First-principles data

Compound  Case  Method  Remark  Result
YAG (Al$_{5}$Y$_{3}$O$_{12}$)  cerium substituting for aluminum, Wyckoff 16a site, 6-fold coordinated by O, mean neighbour distance 1.92 Å  HSE06  less sure for a partly filled d or f shell; a charge may not be stable; the carriers may be the host's own; the host's gap may be too narrow; not checked against measurements  (1-/0) acceptor level above the valence band 6.18 eV; (1-/0) acceptor level below the conduction band 0.10 eV
normal spinel Al$_{2}$MgO$_{4}$  strontium substituting for magnesium  r2SCAN with HSE06 band edges + a polaron self-interaction correction  the host's gap may be too narrow  (0/1+) donor level above the valence band 1.27 eV; (0/1+) donor level below the conduction band 5.91 eV